Crystal & Symmetry & Method & Remark & Static dielectric constant \\
\hline
tetragonal Li$_2$CdPbO$_4$ & I$\bar{4}$2m & GGA-PBEsol & doubtful & 11.9 \\
tetragonal Li$_3$AgBr$_4$ & I$\bar{4}$2m & r²SCAN & - & 5.0 \\